Simulation summary

the gas-phase reaction CH2CCHC(CH2)OH → CH2C(OH)CHCCH + H | a collision-limit estimate on r2SCAN-D4//PBE0-D3(BJ) with Lindemann falloff (remark: not checked against measurements) | log10(k_max / s⁻¹) at 300 °C in 100 Pa N2, with k_max an upper bound on the rate constant -13.3
gas-phase reaction AlH2(EtCp) → AlH2(CH3) + cyclo[C(CH2)CHCHCHCH] | transition-state theory on PBE0-D3(BJ) with Lindemann falloff (remark: the same calculation in ωB97M-V missed its lab check on main-group rates; a bond opens before this saddle, over an unknown barrier) | log10(k_max / s⁻¹) at 300 °C in 100 Pa N2, with k_max an upper bound on the rate constant -5.5
gas-phase reaction CH3NCNCH3 → CH3NCN + CH3 | a collision-limit estimate on ωB97M-V//PBE0-D3(BJ) with Lindemann falloff (remark: not checked against measurements) | log10(k_max / s⁻¹) at 300 °C in 100 Pa N2, with k_max an upper bound on the rate constant -8.3
gas-phase reaction Rh(MeCp)(chd) → Rh(cyclo[CH2CHCHCHCHCH])(MeCp) + H, chd: 1,3-cyclohexadiene | a collision-limit estimate on ωB97M-V//PBE0-D3(BJ) with Lindemann falloff (remark: not checked against measurements) | log10(k_max / s⁻¹) at 300 °C in 100 Pa N2, with k_max an upper bound on the rate constant -13.6